Simulation summary

We ran r2SCAN+SOC + Boltzmann transport on rock-salt NbC (remark: the same calculation in r2SCAN missed its lab check) and found that its resistivity due to electron-phonon scattering at 295 K is 24.7 μΩ-cm and its resistivity due to electron-phonon scattering at 373 K is 32.2 μΩ-cm.
When Mg on Si's site next to S on O's site in alpha-quartz SiO2 (P3221) (charge +1, spin 1/2, about C1 symmetry, nucleus: S with 1 O at 1.59 Å and 1 Si at 2.32 Å, part of the defect and with the most spin) is calculated with PBEsol on HSE06 geometries (remark: this charge is never the stable one), the ³³S quadrupolar coupling constant CQ is -37.1 MHz and the Voronoi spin population of the atom is 0.609 electrons.
When an In atom (bonded to 5 O; to 6 O without the defect; 2.39 Å from the defect) at an O vacancy (charge 0; the missing O was bonded to 2 In and 2 Zn; nearest metals In at 1.7 Å, Zn at 1.7 Å, In at 2.4 Å, Zn at 2.7 Å and Zn at 3.1 Å) in amorphous In-Ga-Zn-O (In:Ga:Zn = 5:1:6) is calculated with LAK on r2SCAN geometries (remark: such values missed their lab check, which had only other elements; a learned potential made the glass; the sign means little, as η is near 1), the ¹¹⁵In NQCC (C_Q) is 177 MHz.
When the P–vacancy complex in Pd (Fm-3m) (P coordinated by 8 Pd, vacancy formation energy included, P from PH3 releasing H2) is calculated with r2SCAN (remark: not checked against measurements; run without spin, though r2SCAN would give the crystal moments), the solution energy E_sol excluding zero-point energy is -0.98 eV and the solution energy E_sol including zero-point energy is -1.19 eV.